DFT results

a Ga dangling bond (backed by three N) with added H near the interface of SiO2 on the polar faces of Al0.25Ga0.75N, 0.5 Å into the Al0.25Ga0.75N from interface 1, the metal face, (0001), of Al0.25Ga0.75N against SiO2 by TASK (remark: one site in one model; a lower structure may be missing; the passivant doesn't stay bonded at the defect; the defect moves or rebonds away from this site; the same calculation in HSE06 missed its lab check) → defect transition level (+2/0) above EV of Al₀.₂₅Ga₀.₇₅N 1.33 eV
oxygen vacancy near the Al₂O₃/Al₀.₂₅Ga₀.₇₅N(0001) interface, a-Al₂O₃/Al₀.₂₅Ga₀.₇₅N(0001) Ga-face, interface 1, 4.8 Å into the a-Al₂O₃, site bonded to 3 Al by TASK (remark: one site in one model; a nearby site is lower; a lower state of another sort isn't counted; not converged with the cell's size; a lower structure may be missing; the same calculation in HSE06 missed its lab check) → defect transition level (+2/+1) above EV of Al₀.₂₅Ga₀.₇₅N 1.71 eV
V_N near the Si₃N₄/Al₀.₂₅Ga₀.₇₅N interface on the polar faces of Al₀.₂₅Ga₀.₇₅N, depth 0.8 Å in Al₀.₂₅Ga₀.₇₅N, interface 2 = N-polar (000-1) Al₀.₂₅Ga₀.₇₅N meeting Si₃N₄, 3 Ga + 1 Si nearest neighbours by r2SCAN (remark: one site in one model; one charge is only metastable; not converged with the cell's size; the same calculation in HSE06 missed its lab check) → defect transition level (-2/-3) above EV of Al₀.₂₅Ga₀.₇₅N 3.83 eV
an N vacancy near the interface of pseudomorphic Al0.25Ga0.75N on GaN(0001), 6.1 Å into the Al0.25Ga0.75N from interface 1, the Ga face, (0001), of GaN against Al0.25Ga0.75N, at a site bonded to 1 Al + 3 Ga by HSE06 (remark: one site in one model; a metastable level; this method missed its lab check) → defect transition level (+2/+1) above EV of Al₀.₂₅Ga₀.₇₅N 0.61 eV, CTL (+2/+1) depth below the Al₀.₂₅Ga₀.₇₅N CBM 3.10 eV